orthorhombic Ga<sub>6</sub>Cu<sub>6</sub>Hf in Immm, orthorhombic; r2SCAN meta-GGA; number of 5d electrons per hafnium atom in filled states: 3.3; occupied Hf 5d band centre relative to E<sub>F</sub>: -2.50 eV; number of 3d electrons per copper atom in filled states: 9.7; occupied Cu 3d band centre relative to E<sub>F</sub>: -3.73 eV; number of 4s electrons per gallium atom in filled states: 1.2; occupied Ga 4s band centre relative to E<sub>F</sub>: -6.91 eV
triclinic SnRbSeS<sub>2</sub> in P-1, triclinic; r²SCAN+rVV10; number of 4p electrons per rubidium atom in filled states: 6.0; centroid of the occupied Rb 4p PDOS (E<sub>VBM</sub> = 0): -10.41 eV; number of 5s electrons per tin atom in filled states: 1.2; centroid of the occupied Sn 5s PDOS (E<sub>VBM</sub> = 0): -7.97 eV; number of 5p electrons per tin atom in filled states: 2.0; number of 4p electrons per selenium atom in filled states: 4.4
orthorhombic RuYLa<sub>2</sub> in Pnma, orthorhombic; r2SCAN meta-GGA; number of 4d electrons per ruthenium atom in filled states: 7.4; occupied Ru 4d band centre relative to E<sub>F</sub>: -2.07 eV
orthorhombic RbH<sub>3</sub>FPO<sub>4</sub> in Pna2<sub>1</sub>, orthorhombic; r2SCAN meta-GGA; number of 4p electrons per rubidium atom in filled states: 6.0; centroid of the occupied Rb 4p PDOS (E<sub>VBM</sub> = 0): -7.62 eV; number of 1s electrons per hydrogen atom in filled states: 0.3; centroid of the occupied H 1s PDOS (E<sub>VBM</sub> = 0): -7.05 eV; number of 3p electrons per phosphorus atom in filled states: 1.1; centroid of the occupied P 3p PDOS (E<sub>VBM</sub> = 0): -4.86 eV
orthorhombic Au<sub>4</sub>ScSi<sub>2</sub> in Cmmm, orthorhombic; r2SCAN meta-GGA; number of 3d electrons per scandium atom in filled states: 1.8; occupied Sc 3d band centre relative to E<sub>F</sub>: -2.30 eV; number of 5d electrons per gold atom in filled states: 9.6; occupied Au 5d band centre relative to E<sub>F</sub>: -5.32 eV; number of 3p electrons per silicon atom in filled states: 3.2; occupied Si 3p band centre relative to E<sub>F</sub>: -4.69 eV
orthorhombic Ga<sub>2</sub>CuNiSr<sub>2</sub> in Ibam, orthorhombic; r2SCAN meta-GGA; number of 3d electrons per nickel atom in filled states: 8.9; occupied Ni 3d band centre relative to E<sub>F</sub>: -1.77 eV; number of 3d electrons per copper atom in filled states: 9.7; occupied Cu 3d band centre relative to E<sub>F</sub>: -3.30 eV; number of 4s electrons per gallium atom in filled states: 1.5; occupied Ga 4s band centre relative to E<sub>F</sub>: -6.35 eV
triclinic Y<sub>2</sub>BaSi<sub>2</sub>O<sub>7</sub>F<sub>2</sub> in P-1, triclinic; r2SCAN meta-GGA; number of 2p electrons per oxygen atom in filled states: 5.1; centroid of the occupied O 2p PDOS (E<sub>VBM</sub> = 0): -2.32 eV; number of 2p electrons per fluorine atom in filled states: 5.6; centroid of the occupied F 2p PDOS (E<sub>VBM</sub> = 0): -3.05 eV
triclinic ZnCu<sub>2</sub>O<sub>4</sub> in P-1, triclinic; r2SCAN meta-GGA; number of 3d electrons per copper atom in filled states: 9.0; centroid of the occupied Cu 3d PDOS (E<sub>VBM</sub> = 0): -3.13 eV; number of 3d electrons per zinc atom in filled states: 9.9; centroid of the occupied Zn 3d PDOS (E<sub>VBM</sub> = 0): -4.88 eV; number of 2p electrons per oxygen atom in filled states: 5.0; centroid of the occupied O 2p PDOS (E<sub>VBM</sub> = 0): -3.45 eV